compound & space group & functional & result \\
\hline
IrSrGe2 & Cmcm & r²SCAN & size of the Ir NMR quadrupolar coupling CQ 133 MHz; frequency of the uppermost Ir NQR line 75.2 MHz \\
Ir2NiGe3 & R-3c & r²SCAN & size of the Ir NMR quadrupolar coupling CQ 475 MHz; frequency of the uppermost Ir NQR line 237 MHz \\
Zn3IrLa & Cmcm & r²SCAN & size of the Ir NMR quadrupolar coupling CQ 526 MHz; frequency of the uppermost Ir NQR line 263 MHz \\
Ir2HfBa3O9 & P63/mmc & r²SCAN & size of the Ir NMR quadrupolar coupling CQ 833 MHz; frequency of the uppermost Ir NQR line 417 MHz \\
Al3AuSr3Si2 & P-62m & r²SCAN & size of the Au NMR quadrupolar coupling CQ 19.1 MHz; frequency of the uppermost Au NQR line 9.53 MHz \\
In3IrMg2 & P63/mmc & r²SCAN & size of the Ir NMR quadrupolar coupling CQ 155 MHz; frequency of the uppermost Ir NQR line 77.5 MHz \\
LiAg2AuBr6 & P1 & r²SCAN+rVV10 & size of the Au NMR quadrupolar coupling CQ 69.5 MHz; frequency of the uppermost Au NQR line 36.7 MHz \\
IrInBa4O8 & Cmmm & r²SCAN & size of the Ir NMR quadrupolar coupling CQ 501 MHz; frequency of the uppermost Ir NQR line 250 MHz \\
Zn2La3Ca & P4/mmm & r²SCAN & size of the Zn NMR quadrupolar coupling CQ 1.20 MHz; frequency of the uppermost Zn NQR line 0.361 MHz \\
Zn2AuBa & R3m & r²SCAN & size of the Au NMR quadrupolar coupling CQ 431 MHz; frequency of the uppermost Au NQR line 216 MHz \\
HgNa4I4 & I4/m & r²SCAN+rVV10 & size of the Hg NMR quadrupolar coupling CQ 36.7 MHz; frequency of the uppermost Hg NQR line 18.3 MHz \\
BaIrGe & P213 & r²SCAN & size of the Ir NMR quadrupolar coupling CQ 510 MHz; frequency of the uppermost Ir NQR line 255 MHz \\
IrPdSr2O6 & C2/m & r²SCAN & size of the Ir NMR quadrupolar coupling CQ 389 MHz; frequency of the uppermost Ir NQR line 196 MHz \\
ZnIr2V & P4/mmm & r²SCAN & size of the Ir NMR quadrupolar coupling CQ 354 MHz; frequency of the uppermost Ir NQR line 177 MHz \\
AuPd14Sc & P4/mmm & r²SCAN & size of the Au NMR quadrupolar coupling CQ 32.1 MHz; frequency of the uppermost Au NQR line 16.1 MHz \\
Pt2IrCr & P4/mmm & r²SCAN & size of the Ir NMR quadrupolar coupling CQ 70.9 MHz; frequency of the uppermost Ir NQR line 35.4 MHz; electric field gradient Vzz at Pt 3.80 ×10²¹ V/m²; EFG asymmetry parameter η at the Pt site 0.74 \\